First-principles data

* gaseous PbH, name: lead monohydride: ωB97X-D3(BJ) E_ZPE 0.103 eV, vibrational frequency (harmonic) 1654 cm^-1
* TaN (P-6m2), free-standing 0.76 nm thick (10-10) film, 6 atomic layers, unlike faces with the top one Ta-terminated, 300 K, current along [0001]: RPBE on rescaled r2SCAN geometries (remark: not checked against measurements) Sharvin conductance per width G_Sh/W at a Fermi-level offset of -0.2 eV 3.40 G₀/nm, Sharvin conductance per width G_Sh/W at a Fermi-level offset of -0.1 eV 3.68 G₀/nm, Sharvin conductance per width G_Sh/W at a Fermi-level offset of +0.1 eV 4.86 G₀/nm, Sharvin conductance per width G_Sh/W at a Fermi-level offset of +0.2 eV 5.04 G₀/nm
* amorphous phase of InGaZnO4 (3 K/ps quench), Zn atom (bonded to 4 O; 3.22 Å from the defect) at an O vacancy holding one H (charge -1; as H on metal; the missing O was bonded to 2 In and 1 Ga; nearest metals Ga at 1.5 Å, In at 1.8 Å, In at 2.3 Å, Zn at 3.1 Å and Zn at 3.2 Å): r2SCAN (remark: not checked against measurements; a learned potential made the glass; it may ionize in a larger cell; metals trap two of the electrons, and in HSE06 such forms are almost never as stable as charge +1; without the cell's charged background, about 0.2 eV higher per unit of positive charge; with the core hole its sign may differ) initial-state ΔBE(Zn 1s) vs. the Zn mean in the defect-free film 0.09 eV, initial-state ΔBE(Zn 1s) vs. the same atom without the defect -0.19 eV
* gas-phase dissociative ionization e⁻ + pyrrolidine → NC4H8 + H⁺ + 2 e⁻: r2SCAN-D4//ωB97X-D3(BJ) thermochemical reaction threshold ΔE(0 K) 17.18 eV
* electron-induced dipolar dissociation (DD) of an isolated Ag(CO) molecule into [CO]⁺ and Ag⁻: PBE0-D3(BJ)//ωB97X-D3(BJ) (remark: not checked against measurements) thermochemical reaction threshold ΔE(0 K) 12.96 eV
* the reaction SiCl3I* → SiCl2I* + Cl* on Si-terminated hexagonal MoSi2(10-11): harmonic transition-state theory on r2SCAN+rVV10//rev-vdW-DF2 (remark: the same calculation in rev-vdW-DF2 missed its lab check on barriers; the surface itself rearranges) log10(k_1/s⁻¹), forward step, T = 200 °C 2.4, log10(k_1/s⁻¹), forward step, T = 300 °C 4.2, log10(k_1/s⁻¹), forward step, T = 400 °C 5.5, log10 of the reverse rate constant in s⁻¹ at 300 °C, per site at unit coverages -6.5, common logarithm of the reaction probability per molecule striking the surface from the gas at 300 °C -8.1
* MgCp2 adsorbed on Ru(0001), with a quarter layer of O in hcp hollows (2×2), molecular adsorption, coverage 0.99 nm⁻²: r2SCAN+rVV10 (remark: partly dissociated, with a bond stretched by over 18%) deformation energy of the surface 0.22 eV, E_def(adsorbate) 2.22 eV, E_int between the deformed adsorbate and surface -4.39 eV, nonlocal vdW term of the adsorption energy -0.95 eV
* pristine Ir(111), O atom (bonded to H and C, and to Ir of the surface; donating an H bond to O) of intact adsorbed acetylacetone (enol), surface coverage 0.98 nm⁻²: r2SCAN ΔSCF on r2SCAN+rVV10 geometries (remark: its lab check passed, but had no case like this) O 1s core-level binding energy (CLBE, Fermi-level reference, aligned to one measured peak) 532.07 eV